First-principles data

DFT-r2SCAN run on 4H-SiC (P63mc), P on C's site next to Sc on Si's site, 4H polytype, charge +1, Cs but nearly C3v symmetry finished: interatomic distance d_P–Si from the defect P, averaged over 3 adjacent Si atoms = 2.142 angstrom, net spin magnetic moment = 1 μ_B